rVV10 run on Tl2Pb2S3 in C2/m, -1% biaxial strain in the (001) plane (remark: without LO-TO splitting) finished: highest optical phonon frequency at Γ = 237 cm-1
hybrid DFT (HSE06) run on RbF2 in I4/mmm, uniaxial ε_[100] = +3%, ε_⊥ = 0 (remark: without LO-TO splitting) finished: highest optical phonon frequency at Γ = 430 cm-1
DFT-PBEsol run on Y2LuAlO6 in R-3 (remark: without LO-TO splitting) finished: highest optical phonon frequency at Γ = 680 cm-1
DFT-PBEsol run on Ba2SrMn2O8 in R-3m (remark: without LO-TO splitting) finished: highest optical phonon frequency at Γ = 860 cm-1